Task: estimate the r2SCAN meta-GGA result for the (10-11) surface of Ir3Cu2 in R-3m (9.2 Å film).
Answer: vacuum work function 5.1 eV

Task: estimate the HSE06 hybrid DFT result for the (10-10) surface of AuCoS2 in R-3m (5.7 Å film) (remark: doubtful).
Answer: vacuum work function 5.1 eV